A 2D form of SnBiSe (space group P3m1) (1-layer slab) was studied in SCAN (remark: doubtful: it includes the strain energy of another functional's geometry), where its formation energy equals -0.13 eV/atom. Within PBEsol, the (100) surface of Mg2Zn2Al (space group P4/mbm) (16.5 Å film) is found to have a surface energy σ of 1.07 J m⁻². A vanadium-on-Mo substitution in Mo₃Zn (space group Pm3̄n) (substitution level 1/24) was studied in r2SCAN+rVV10, where its N(E) within ~0.4 eV of EF equals 0.710 states/eV per atom. A film, in (110) orientation, of La₂AgCu (~8 Å thick, outermost Ag replaced by Mg) was studied in PBEsol, where its average nearest-neighbour interatomic distance equals 3.049 Å, its geometric thickness (center to center of the outermost atoms) equals 5.776 Å and its nearest-neighbour separation between a substitutional atom and the host film equals 3.333 Å.